galena (PbS), Ta substituting for Pb
functional: r2SCAN+rVV10 with HSE06 band edges + a hydrogenic model with r2SCAN's band mass
remark: spin-orbit coupling matters here, and is left out; less sure for a partly filled d or f shell; this method missed its lab check
transition level ε(3+/2+) measured from the VBM: 0.80 eV
transition level ε(3+/2+) measured down from the CBM: 0.01 eV
transition level ε(2+/+) measured from the VBM: 0.80 eV
transition level ε(2+/+) measured down from the CBM: 0.00 eV
transition level ε(+/0) measured from the VBM: 0.80 eV
transition level ε(+/0) measured down from the CBM: 0.00 eV

extra Au atom in organosilicate glass (SiCOH) with one methyl group to each Si, mean over cells' lowest sites
functional: PBEsol on r2SCAN geometries
remark: not checked against measurements; the glass is a bond-switching model; inside a band
transition level ε(2+/+) measured from the VBM: -0.83 eV

rutile GeO2 (space group No. 136), Os substituting for Ge, in its lowest form at each charge
functional: r2SCAN meta-GGA
remark: the spin is unsure; not checked against measurements
transition level ε(2+/+) measured from the VBM: 0.33 eV
rate of change with pressure of E_T − E_V for the (+2/+1) level: 2 meV/GPa
pressure coefficient of E_C − ε(+2/+1): 49 meV/GPa

theta-Al2O3, O vacancy, on the O site with 3 Al neighbours at a mean 1.83 Å, net spin 1 μB at charge +1 and 0 μB at charge 0, in a metastable form at charge 0
functional: HISS
remark: one charge is never the lowest (negative U); this method missed its lab check
transition level ε(+/0) measured from the VBM: 4.13 eV
transition level ε(+/0) measured down from the CBM: 3.70 eV